First-principles data

## scandium titanium oxide Sc$_2$TiO$_5$ in Cmc2$_1$, no. 36, (023) surface
r²SCAN results
surface energy: 1.05 J/m²

## hafnium zinc tin antimonide Hf$_5$ZnSnSb$_2$ in Cmcm, no. 63, (011) surface
r²SCAN results
surface energy: 1.53 J/m²

## Ba$_2$MnZn$_2$Sb$_2$O$_2$ in I4/mmm, no. 139, (103) surface
r²SCAN results
surface energy: 0.56 J/m²

## Bi$_2$OSe$_2$ in P4/nmm, no. 129, (001) surface
r2SCAN+rVV10 results
surface energy: 0.28 J/m²